B2 V2 Zn1 (No. 187) by DFT (PBE) => calculated density 5.78 g/cm^3, cohesive energy of the solid 5.36 eV/atom, N(E$_F$) 0.45 per eV per atom
I1 Pu1 Se1 (No. 59) by r²SCAN+rVV10 => calculated density 6.72 g/cm^3, decomposition energy (negative if stable) 42 meV per atom, cohesive energy of the solid 4.28 eV/atom
Li2MnGeO4 (Pmn21) by r²SCAN+U => calculated density 3.83 g/cm^3, decomposition energy (negative if stable) -29 meV per atom
Cs1 Cu1 Hf1 Se3 (No. 63) by r²SCAN+rVV10 => calculated density 6.51 g/cm^3, decomposition energy (negative if stable) -28 meV per atom, cohesive energy of the solid 4.60 eV/atom
Al1 Co1 H5 Na1 (No. 129) by DFT (PBE) => calculated density 2.87 g/cm^3, decomposition energy (negative if stable) 43 meV per atom, cohesive energy of the solid 2.76 eV/atom, N(E$_F$) 0.02 per eV per atom
Bi6 Cr2 O15 (No. 37) by r²SCAN+rVV10 => calculated density 7.48 g/cm^3, decomposition energy (negative if stable) -34 meV per atom, cohesive energy of the solid 4.45 eV/atom
NaInF4 (I41/amd) by DFT (r2SCAN) => calculated density 4.95 g/cm^3, decomposition energy (negative if stable) 6 meV per atom, cohesive energy of the solid 4.05 eV/atom
tI-Na$_2$ZnSn$_5$ by DFT (PBE) => calculated density 4.97 g/cm^3, decomposition energy (negative if stable) -19 meV per atom, cohesive energy of the solid 2.53 eV/atom
Br4 Fr4 I1 Tl1 (No. 99) by r²SCAN+rVV10 => calculated density 6.39 g/cm^3, decomposition energy (negative if stable) 9 meV per atom
SbI (antimony monoiodide) (No. 12) by rev-vdW-DF2 => calculated density 5.41 g/cm^3, decomposition energy (negative if stable) 30 meV per atom
Au1 Ge1 La1 Pd1 Sn1 (No. 129) by DFT (PBE) => calculated density 9.42 g/cm^3, decomposition energy (negative if stable) 3 meV per atom, cohesive energy of the solid 4.32 eV/atom, N(E$_F$) 0.49 per eV per atom
Bi2 Pd1 Sc1 Ti4 (No. 140) by DFT (PBE) => calculated density 7.99 g/cm^3, decomposition energy (negative if stable) 163 meV per atom, cohesive energy of the solid 4.48 eV/atom, N(E$_F$) 1.38 per eV per atom
Br6 Na2 Pd1 (No. 87) by r²SCAN+rVV10 => calculated density 4.14 g/cm^3, cohesive energy of the solid 2.62 eV/atom
I6 Pb1 Pt2 (No. 12) by r²SCAN+rVV10 => calculated density 6.52 g/cm^3, cohesive energy of the solid 2.91 eV/atom
Cl6 Ra1 Sn1 (No. 148) by r²SCAN+rVV10 => calculated density 4.39 g/cm^3, decomposition energy (negative if stable) -50 meV per atom, cohesive energy of the solid 3.53 eV/atom
Rb2FeBr4 (P-1) by r²SCAN+U => calculated density 3.53 g/cm^3, decomposition energy (negative if stable) -1 meV per atom
CuHgSi3As5 (P1) by DFT (r2SCAN) => calculated density 5.49 g/cm^3, decomposition energy (negative if stable) 31 meV per atom, cohesive energy of the solid 3.34 eV/atom
La5 Si3 (No. 140) by DFT (PBE) => calculated density 5.79 g/cm^3, decomposition energy (negative if stable) -11 meV per atom, cohesive energy of the solid 4.96 eV/atom, N(E$_F$) 1.08 per eV per atom [experimental value: density 5.828 g/cm³ (X-ray)]
Pt1 Rb2 Te2 (No. 71) by DFT (r2SCAN) => calculated density 5.83 g/cm^3, decomposition energy (negative if stable) -50 meV per atom, cohesive energy of the solid 3.31 eV/atom
FeCo6Ga (P-6m2) by DFT (r2SCAN) => calculated density 8.88 g/cm^3, decomposition energy (negative if stable) 152 meV per atom, cohesive energy of the solid 4.46 eV/atom, N(E$_F$) 0.89 per eV per atom
Au2 Mn6 Pd1 (No. 69) by DFT (r2SCAN) => calculated density 9.97 g/cm^3, decomposition energy (negative if stable) 8 meV per atom, cohesive energy of the solid 3.71 eV/atom, N(E$_F$) 0.49 per eV per atom
Cl6 Fe1 Li1 Rb2 (No. 127) by r²SCAN+U+rVV10 => calculated density 3.04 g/cm^3, decomposition energy (negative if stable) 27 meV per atom
Li(NH3)Br (Pmn21) by r²SCAN+rVV10 => calculated density 2.07 g/cm^3, decomposition energy (negative if stable) 8 meV per atom, cohesive energy of the solid 3.34 eV/atom
Bi1 I1 K2 O6 (No. 225) by DFT (PBE) => calculated density 5.55 g/cm^3, decomposition energy (negative if stable) 24 meV per atom, cohesive energy of the solid 3.45 eV/atom